1. tetragonal BeFe2(TeO3)4 (I-42d, #122): a learned potential, quasi-harmonic to first order, on a structure that the potential relaxed and DFT didn't thermal expansion along c at 300 K by a learned potential 8.5 10⁻⁶/K
2. L21 Co2TiGa: a learned potential, quasi-harmonic to first order, on a structure that the potential relaxed and DFT didn't thermal expansion along c at 300 K by a learned potential 9.3 10⁻⁶/K
3. cubic HgSc2Se4 (Fd-3m, #227): a learned potential, quasi-harmonic to first order, on a structure that the potential relaxed and DFT didn't thermal expansion along c at 300 K by a learned potential 6.9 10⁻⁶/K
4. orthorhombic ReOs6 (Pnma, #62): a learned potential, quasi-harmonic to first order, on a structure that the potential relaxed and DFT didn't thermal expansion along c at 300 K by a learned potential 3.8 10⁻⁶/K